unsupported 2-cation-layer (111) slab cleaved from ferroelectric o-Hf₀.₅Zr₀.₅O₂ (Pca21), polar axis c, Hf and Zr in alternate planes, with 1 × (F⁻ added on the positive face and O replaced by F on the negative face) per 45 Å² cell
functional: r²SCAN+rVV10
remark: not checked against measurements
tensile (+) or compressive (−) surface stress along the cell's 7.14 Å axis: 3.71 N/m
surface stress σs perpendicular to the 7.14 Å cell vector (negative if compressive): 3.01 N/m
absolute off-diagonal component of the surface stress tensor, with one axis along the 7.14 Å cell edge: 0.05 N/m